Simulation summary

1. barium palladium silicide (BaPdSi₃) [I4mm], (100)-oriented surface, film thickness 4.4 Å: PBEsol+DMFT calculated band gap 0.00 eV
2. HfNbAu intermetallic [P4/nmm], (100)-oriented surface, film thickness 8.5 Å: HSE06 calculated band gap 0.00 eV